At the PBEsol level, B randomly substituted for N in N1 Zr1 (space group #225) (c = 12.0/100 per lattice site, or 24% relative to N sites only) shows a typical B–B NN distance of 3.28 Å, a typical separation of B from its nearest N neighbour of 3.24 Å, a typical separation of B from its nearest Zr neighbour of 2.31 Å, a typical N–N NN distance of 3.21 Å, a typical separation of N from its nearest Zr neighbour of 2.28 Å and a typical Zr–Zr NN distance of 3.22 Å.